First-principles data

* gamma-brass Ir2Zn11: r2SCAN bare intraband plasma frequency ħω_p 4.02 eV, lowest-energy plasmon 14.74 eV, absorptance averaged over the solar spectrum in the opaque limit 46 %, visible light transmittance of a 10 nm film 19 %, absorptive part ε2 of the interband dielectric function averaged from 800 to 2500 nm 19